Computed values

F3 Mo1 N1 Na1 (space group Cc, No. 9) was studied in r²SCAN, where its maximum on-site magnetic moment equals 0.41 Bohr magnetons, its magnetic polarization J equals 0.00 T and its E(lowest non-FM order) − E(FM) equals -8 meV per magnetic atom.

Within r²SCAN, Ge1 Ni1 Pt1 (space group P$\bar{6}$2m, No. 189) is found to have a net spin moment of 0.00 μB/atom.